compound	case	method	remark	result
adsorbate-free Ru(0001)	surface Ru atom (bonded to H and 9 Ru, and to Ge of the adsorbate; 0.1 Å above the adsorbate-free surface's top heavy atom; one of 3 alike) beside reacted GeH4 (split into GeH (on Ru) and 3 × H (on Ru)), 0.99 nm⁻² coverage	r²SCAN ΔSCF on r²SCAN+rVV10 geometries	its lab check passed, but had no case like this; other products may be lower	binding energy of the Ru 3d5/2 photoemission line (zero at the Fermi level, calibrated using one measured line) 279.66 eV; Ru 3d5/2 core-level shift with respect to the substrate line -0.33 eV; initial-state term of ΔEB(Ru 3d5/2) relative to the substrate line -0.32 eV; core-hole screening contribution to the Ru 3d5/2 BE shift relative to the substrate signal -0.01 eV
amorphous Al2O3 with 7.2 OH per nm²	reaction Mo(CO)6 → Mo(CO)5* + CO at a full inhibitor layer of ethanethiol (bound by EtSH + OH* → C2H5S* + H2O; 4.5 per nm²), 1.11 nm² cell, gas at 10 Pa	transition-state theory on r²SCAN+rVV10	not checked against measurements; from a constrained structure, not a true saddle; one patch of a glass that a learned potential made; the slab has a lower form; with estimated vibrations	log10 of the prefactor of the reaction from the adsorbed state in s⁻¹ at 250 °C 12.8; log10 of the forward rate constant from the adsorbed state (s⁻¹) at 250 °C -14.5